Calculated properties

We ran rev-vdW-DF2 on the elementary step RhCl(CO)2* → RhCl(CO)* + CO* on Rh(111) at an H precoverage of 11.9 nm⁻² (A = 1.01 nm²) (remark: this method missed its lab check on clean surfaces' barriers) and found that its activation barrier relative to the adsorbed reactant is 0.17 eV, its E_TS relative to the gas-phase reactant is -2.61 eV and its TS energy shift, covered minus clean surface, gas-referenced is 0.67 eV.
When the dissociation step *CH2CHCHCHCHCHCC → *CHCHCHCC + *CH2CHCH on the (111) facet of Cu is calculated with RPBE//rev-vdW-DF2, the activation barrier relative to the adsorbed reactant is 1.91 eV.
When bond cleavage in NH3* to yield NH2* and H* on Ru(0001) with an acetylacetonate adlayer of 1.9 ligands nm⁻² (1.59 nm² cell, acac: acetylacetonate) is calculated with optB88-vdW//rev-vdW-DF2 (remark: the same calculation in rev-vdW-DF2 missed its lab check on clean surfaces' barriers; the barrier may be too high, as the path starts above the reactants' lowest state), the activation barrier relative to the adsorbed reactant is 1.79 eV and the activation barrier for the back reaction starting from separately adsorbed products is 1.46 eV.
We ran optB88-vdW//rev-vdW-DF2 on the reaction Ni(iPr-amd)2* → Ni(CH3CH(CH3)NC(CH2)NCH(CH3)CH3)(iPr-amd)* + H* on Ni/Si-terminated NiSi(111) precovered with 2.6 Si per nm² (1.54 nm² cell, iPr-amd: N,N'-diisopropylacetamidinate) (remark: the same calculation in rev-vdW-DF2 missed its lab check on clean surfaces' barriers; the surface itself rearranges; the layer rearranges into a higher form than its reference, and a lower one may exist) and found that its activation barrier relative to the adsorbed reactant is 2.45 eV.
We ran r2SCAN+rVV10//rev-vdW-DF2 on the splitting of adsorbed SiBr2Cl into adsorbed SiBrCl and one bromine adatom on the silicon-terminated (10-11) plane of hexagonal MoSi2 (remark: the same calculation in rev-vdW-DF2 missed its lab check; the surface itself rearranges) and found that its activation barrier relative to the adsorbed reactant is 0.18 eV.
We ran rev-vdW-DF2 on surface decomposition of AlHF* to AlF* + H* on the Al termination of Al3Ta(110) (remark: this method missed its lab check; the saddle has no imaginary mode on a rigid slab; the top lies below the separated reactants or products) and found that its activation barrier relative to the adsorbed reactant is 0.56 eV.
When the reaction CH3C(CH2)(CH3)N* → CH3C(CH3)N* + CH2* on Si-terminated Mo3Si(110) is calculated with rev-vdW-DF2 (remark: this method missed its lab check), the activation barrier relative to the adsorbed reactant is 1.33 eV.
When the fragmentation of surface-bound MoO(HCl)(NH2) into surface-bound MoO(NH2) and HCl on the (001) face of beta-Mo2N terminated by molybdenum and nitrogen is calculated with rev-vdW-DF2 (remark: this method missed its lab check; only an estimate, as no saddle converged; the top lies below the separated reactants or products), the activation barrier relative to the adsorbed reactant is -0.01 eV.
We ran optB88-vdW//rev-vdW-DF2 on the reaction CH3CH2CH2CH* → CH3CH2CH2C* + H* on Al-terminated Al3Ti(110) (remark: the same calculation in rev-vdW-DF2 missed its lab check) and found that its activation barrier relative to the adsorbed reactant is 0.55 eV.
We ran r2SCAN+rVV10//rev-vdW-DF2 on the reaction CH3CH2CH2CH2* → CH3CH2CH2CH* + H* on W(110) (remark: the same calculation in rev-vdW-DF2 missed its lab check) and found that its activation barrier relative to the adsorbed reactant is 0.45 eV.
We ran RPBE//rev-vdW-DF2 on Mo(110): cyclo[CCHCHCHCHCH]* → cyclo[CCCHCHCHCH]* + H* and found that its activation barrier relative to the adsorbed reactant is 0.90 eV.
When the reaction SiH2F* → SiHF* + H* on Si/Ti-terminated C54-TiSi2(131) (axes a < b < c) is calculated with RPBE//rev-vdW-DF2, the activation barrier relative to the adsorbed reactant is 0.57 eV.
When CH2CH* → CH2C* + H* on Al/Co-terminated CoAl(110) is calculated with RPBE//rev-vdW-DF2, the activation barrier relative to the adsorbed reactant is 0.45 eV.
When the reaction CH2CCH* → CH2C* + CH* on N/Ti-terminated TiN(100) is calculated with optB88-vdW//rev-vdW-DF2 (remark: the same calculation in rev-vdW-DF2 missed its lab check), the activation barrier relative to the adsorbed reactant is 2.11 eV.
When the dissociation of adsorbed CH3CH2OH into adsorbed CH3CH2O and H on F-precovered Ir(111) (11.6 F atoms per nm²) (A = 1.03 nm²) is calculated with r2SCAN+rVV10//rev-vdW-DF2 (remark: the same calculation in rev-vdW-DF2 missed its lab check on clean surfaces' barriers), the activation barrier relative to the adsorbed reactant is 1.74 eV, the activation barrier for the back reaction starting from separately adsorbed products is 0.92 eV and the TS energy shift, covered minus clean surface, gas-referenced is -0.58 eV.
When the reaction cyclo[CCHCHCHCHCH]* → CHCHCHCHCHC* on Al-terminated γ-TiAl(110) is calculated with rev-vdW-DF2 (remark: this method missed its lab check), the activation barrier relative to the adsorbed reactant is 0.57 eV.
When the surface step Al(Me-amd)(C2H5)2* → Al(C2H5)2* + Me-amd* on the Al/Ir-terminated IrAl(110) surface (Me-amd: N,N'-dimethylacetamidinate) is calculated with rev-vdW-DF2 (remark: this method missed its lab check), the activation barrier relative to the adsorbed reactant is 0.21 eV and the E_TS relative to the gas-phase reactant is -1.93 eV.
We ran r2SCAN+rVV10//rev-vdW-DF2 on the SiF2N(CH3)2* ⟶ N(CH3)2* + SiF2* dissociation on the mixed Ru/Si-terminated (110) facet of RuSi (CsCl type) (remark: the same calculation in rev-vdW-DF2 missed its lab check) and found that its activation barrier relative to the adsorbed reactant is 1.28 eV.
We ran rev-vdW-DF2 on the elementary step CH3CHCH2* → CH3CHCH* + H* on the N-terminated (10-11) surface of ε-phase TaN (remark: this method missed its lab check) and found that its activation barrier relative to the adsorbed reactant is 0.78 eV and its E_TS relative to the gas-phase reactant is -1.31 eV.
When the reaction SiF3N(CH3)2* → N(CH3)2* + SiF3* on Co/Si-terminated CoSi(100) is calculated with r2SCAN+rVV10//rev-vdW-DF2 (remark: the same calculation in rev-vdW-DF2 missed its lab check; the saddle is mainly another motion than the bond's breaking; the slab's lower magnetic state isn't used), the activation barrier relative to the adsorbed reactant is 0.57 eV and the E_TS relative to the gas-phase reactant is -0.52 eV.
When loss of one H atom from adsorbed CH3CHCHC(CH3)O to the surface, forming CH3CCHC(CH3)O* and H*, on Al-terminated CuAl2(001) (θ phase) is calculated with r2SCAN+rVV10//rev-vdW-DF2 (remark: the same calculation in rev-vdW-DF2 missed its lab check), the activation barrier relative to the adsorbed reactant is 1.36 eV and the E_TS relative to the gas-phase reactant is -1.30 eV.
We ran r2SCAN+rVV10//rev-vdW-DF2 on decomposition of adsorbed CCCCC to adsorbed CCCC and adsorbed atomic carbon on Al/Sc-terminated Al3Sc(111) (remark: the same calculation in rev-vdW-DF2 missed its lab check) and found that its activation barrier relative to the adsorbed reactant is 1.50 eV.
We ran RPBE//rev-vdW-DF2 on the transfer of the cyclopentadienyl ring from adsorbed CpAl(N(CH3)2)2 to the Al/Ni-terminated NiAl(110) surface to leave adsorbed Al(N(CH3)2)2 and found that its activation barrier relative to the adsorbed reactant is 0.73 eV and its E_TS relative to the gas-phase reactant is 0.36 eV.
When SiFCH3(ads) → SiCH3(ads) + F(ads) on Ni-terminated δ-Ni2Si(100) (axes b < a < c) is calculated with RPBE//rev-vdW-DF2, the activation barrier relative to the adsorbed reactant is 0.74 eV.